Computed values

formula & symmetry & theory & result \\
\hline
Sc-Hf-In compound Sc₉HfIn₂ & P4/mmm & r2SCAN meta-GGA & shear modulus G 40.2 GPa; E 100 GPa; Poisson ratio 0.24; mass density 4.79 g/cm³; inverse volume compressibility 64.9 GPa; universal elastic anisotropy index 1.1 \\
strontium neptunium hafnium oxide (SrNpHfO₆) & P3̄1c & r²SCAN+U & calculated bandgap energy 2.72 eV \\
CuZnP2O7 & P21/c & HSE06 hybrid DFT & calculated bandgap energy 4.20 eV \\
KNiAsCl₆ & P312 & r²SCAN+U+rVV10 & saturation magnetic polarisation J_s 0.098 T \\
Mg-Pt-In compound Mg₂Pt₂In & Immm & r2SCAN meta-GGA & reflectance (λ = 450 nm) 40 %; reflectance (λ = 550 nm) 46 %; reflectance (λ = 633 nm) 54 %; reflectance (λ = 650 nm) 57 % \\
La3CuGa & P21/m & r2SCAN meta-GGA & magnetization M 0.00 μ_B/atom \\
scandium aluminum germanide (ScAlGe) & Pnma & r2SCAN meta-GGA & ε_2 at 0.5 eV excluding the intraband (Drude) term 69; ε_2 at 0.75 eV excluding the intraband (Drude) term 48; ε_2 at 1 eV excluding the intraband (Drude) term 42; ε_2 at 1.25 eV excluding the intraband (Drude) term 32; ε_2 at 1.5 eV excluding the intraband (Drude) term 28; ε_2 at 2 eV excluding the intraband (Drude) term 20 \\
LaIBrF & R3m & r²SCAN+rVV10 & volume per atom 29.0 Å3/atom \\
Sc-Hf-Al compound Sc₂HfAl₃ & Imma & r2SCAN meta-GGA & plasma frequency ω_p 3.80 eV; RMS Fermi velocity 3.99 ×10⁵ m/s; ρ_0 × λ 14.9 ×10⁻¹⁶ Ω m²; minimum plasma energy ħω_p 3.29 eV; largest intraband plasma frequency 4.04 eV; resistivity–mean free path product along the best axis 12.9 ×10⁻¹⁶ Ω m² \\
potassium yttrium magnesium bromide (KYMgBr₆) & P3̄1c & HSE06 hybrid DFT & calculated direct band gap 5.55 eV; calculated E_g (with SOC) 5.39 eV; calculated min. direct gap (incl. SOC) 5.39 eV \\
rubidium radium uranium oxide (Rb₂RaU₂O₇) & I4/mmm & r²SCAN+U shifted to the HSE06 gap & n_∞ 1.92; electronic contribution to the dielectric constant 3.68; real refractive index (589 nm) 1.96; optical anisotropy Δn in the long-wavelength limit 0.050; optical anisotropy Δn (589 nm) 0.049; Abbe number 33 \\
C₁₁H₁₀N₄O₃S₂ & P1̄ & r²SCAN+rVV10 & formation energy per atom -0.12 eV per atom \\